Calculated properties

At the DFT (r2SCAN) level, diffusion of H along a Σ9 (114)[1-10] symmetrical tilt grain boundary in body-centred cubic W (remark: this method missed its lab check) shows a substitutional H energy relative to the most stable H site there of 1.99 eV and a ΔE(H_i) relative to the most stable H state there of 0.00 eV.
At the r2SCAN+rVV10 level, the etch step *Al + *OH + HF(g) + HF(g) → *Al-F + HF(g) + H2O(g) (HF turning OH into H2O, with a second HF as the proton's relay) on α-Al2O3(1-102) hydroxylated to 4.1 terminal OH and 4.1 bridging OH per nm² (periodic slab with a lateral area of 1.22 nm²) (remark: the saddle covers only a later part of the step) shows a Al-F distance at the transition state (a bond that the reaction forms) of 4.15 Å, a F-H distance at the transition state (a bond that the reaction forms) of 1.44 Å, a O-H distance at the transition state (a bond that the reaction forms) of 0.97 Å, a F-H distance at the TS (shorter of the two bonds cleaved) of 0.98 Å, a transition-state F-H bond length, longer of the two bonds broken of 3.63 Å and an oxygen–aluminum separation in the transition state for the bond that breaks of 2.52 Å.
According to DFT (r2SCAN), a Ga atom (bonded to 5 O; to 6 O without the defect; 2.27 Å from the defect) at an O vacancy (charge +2; the missing O was bonded to 2 In and 1 Ga; nearest metals In at 2.3 Å, Ga at 2.3 Å, In at 2.4 Å, Ga at 3.2 Å and In at 3.4 Å) in amorphous indium gallium oxide with an atomic In:Ga ratio of 3:1 (remark: not checked against measurements; a learned potential made the glass; includes a lasting rearrangement of the glass; without the cell's charged background, about 0.2 eV higher per unit of positive charge; with the core hole its sign may differ) has a ΔE_B(Ga 1s, initial state) with respect to the pristine-film Ga average of 0.26 eV and an initial-state ΔBE(Ga 1s) vs. the same atom without the defect of 0.53 eV.
According to PBE0-D3(BJ)/SMD//B3LYP-D4, the aqueous cleavage of the Ge-H bond of Ge(GeH3)3-H (a cluster model of germanium) by HF with H3O⁺ (direct mechanism with no adduct intermediate, 3 additional explicit waters, preformed etchant complex at 1 mol/L) (remark: this method missed its lab check) has a Gibbs free energy of association of the separated reactants into the reactant complex at 25 °C of 22.7 kJ mol⁻¹, a transition-state Gibbs energy with respect to the separated reactants at 25 °C (Ge-F bond forming, Ge-H bond breaking, 3 hydrogen transfers) of 131.7 kJ mol⁻¹ and a relative Gibbs energy of the post-reaction complex (25 °C, separated reactants as zero) of 20.5 kJ mol⁻¹.
According to r2SCAN-D4//ωB97X-D3(BJ), the gas-phase ligand exchange Ti(N(CH3)2)2Cl2 + Si2H6 → TiH(N(CH3)2)Cl2 + CH3N(CH3)SiH2SiH3 (remark: not checked against measurements) has an enthalpy change from reactants to products at 298 K of 99.1 kJ mol⁻¹.
At the r2SCAN+rVV10//rev-vdW-DF2 level, the splitting of surface-bound NH3 into surface-bound NH2 and H on the rhodium (211) surface already carrying 1.7 ethylcyclopentadienyl ligands per square nanometer (simulation cell of 1.78 nm² in the surface plane) (remark: the same calculation in rev-vdW-DF2 missed its lab check on clean surfaces' barriers; the slab's lower magnetic state isn't used; the clean surface's cell may differ in width) shows an E_TS(covered) − E_TS(clean), both relative to the gas phase of 0.30 eV.
According to BEEF-vdW on rescaled rev-vdW-DF2 geometries, inward diffusion of H at the Mo(111) surface (1.9 H atoms/nm², from its most stable site up to 2.15 Å deep to that 2.15 to 4.3 Å deep) (remark: the same calculation in rev-vdW-DF2 missed its lab check) has an overall activation barrier E_a (not ZPE-corrected) of 0.21 eV.
At the HSE06 ΔSCF on r2SCAN+rVV10 geometries level, an O atom (in Cl2HO3Si; bonded to H and O; accepting an H bond from O, donating an H bond to O) of the adsorbed product of the step O-SiHCl2* + O3 → O-SiCl2(OOOH)* (earlier: SiHCl3 binds at O-H and loses Cl as HCl) on (101)-oriented α-cristobalite SiO2 with a single-silanol surface concentration of 4.9 × 10¹⁴ cm⁻² (areal coverage of 0.61 per square nanometer) (remark: its lab check passed, but had no case like this; the product may have lower forms; less sure, as electrons probably drifted into a level that the hole pulls down) shows an O 1s binding energy (referenced to the vacuum level of the adsorbate-free surface, calibrated to one measured line) of 539.82 eV and an O 1s binding energy shift relative to the substrate peak of 1.87 eV.
At the PBE0-D3(BJ)//ωB97X-D3(BJ) level, the insertion channel of the gas-phase SiHCl + TiF4 reaction leading to Ti(SiHClF)F3 (remark: the same calculation in ωB97M-V missed its lab check on transition metals' reaction enthalpies) shows an enthalpy change from reactants to products at 298 K of -131.7 kJ mol⁻¹.
At the DFT (r2SCAN) level, the 12 O atoms (those within 4 Å of the defect) at an O vacancy (charge 0; the missing O was bonded to 3 Ga; nearest metals Ga at 1.4 Å, Ga at 1.7 Å, Ga at 2.4 Å, Ga at 3.5 Å and In at 3.6 Å) in non-crystalline In–Ga–Zn oxide with [In]:[Ga]:[Zn] = 1:4:1 (remark: not checked against measurements; a learned potential made the glass) shows an initial-state contribution to the mean oxygen 1s binding-energy shift from the same atoms in the absence of the defect of 0.02 eV.
According to RPBE, P substituting for Mo at the coincidence interface of tetragonal MoSi2(110) with Si-terminated 3C-SiC(111) (A = 0.71 nm² per solute, coincidence lattice of 4:9 surface meshes, azimuthal rotation 0.1°, SiC strained by -2% and -2.3%) (remark: not checked against measurements; an idealized interface, with no sites tried inside the SiC) has a segregation energy at the most stable site, relative to a substitutional site in bulk MoSi2 (negative = favorable segregation) of -2.97 eV.
According to LC-ωPBE-D3(BJ)/SMD//B3LYP-D4, the aqueous cleavage of the Si-O bond of SiF3-OSi(OH)3 (a cluster model of SiO2) by HF (no further explicit waters, etchant at 1 mol/L, associative path) (remark: this method missed its lab check) has a Gibbs free energy of association of the separated reactants into the reactant complex at 25 °C of 10.1 kJ mol⁻¹, a Gibbs free energy of the first transition state (Si-F bond formation and H transfer) relative to the separated reactants at 25 °C of 101.6 kJ mol⁻¹, a Gibbs free energy change for forming the intermediate adduct from the separated reactants at 25 °C of 19.2 kJ mol⁻¹ and a relative Gibbs energy of the post-reaction complex (25 °C, separated reactants as zero) of 23.4 kJ mol⁻¹.
At the r2SCAN with HSE06 band edges level, the point defect Se_O in cubic dysprosium(III) oxide (remark: a further charge may be stable) shows a lower end of the stable charge-state range of -1 e.
At the harmonic transition-state theory on r2SCAN+rVV10//rev-vdW-DF2 level, the reaction SiH3N(CH3)2* → SiH2N(CH3)2* + H* on Si-terminated CoSi2(111) precovered with 3.4 acac per nm² (1.49 nm² cell, acac: acetylacetonate) (remark: the same calculation in rev-vdW-DF2 missed its lab check on clean surfaces' barriers; the layer has a lower arrangement that the search missed; the surface itself rearranges; counts from the reactant's rearranged layer; the top may be too high, as its layer is in a higher form than the reactant's; may be too fast, as any rise to the separated fragments isn't counted) shows a log10(reaction probability per collision from the gas) at 300 °C, site blocking by the layer ignored of -17.6.
According to r2SCAN+rVV10, the ligand transfer F* + In(CH3)3 → CH3* + InF(CH3)2, which hands CH3 to a top Al atom (originally bonded to 5 F) on α-AlF3(01-12) at its fivefold site (1.92 nm² cell) has an equilibrium length of the newly formed C-Al bond in the optimized product structure of 1.96 Å.
According to RPBE//rev-vdW-DF2, the reaction HCOOH* → COOH* + H* on Ru(0001) precovered with 5.9 CO per nm² (1.02 nm² cell) (remark: not checked against measurements) has a reaction energy at infinite separation of the adsorbed species of -0.61 eV.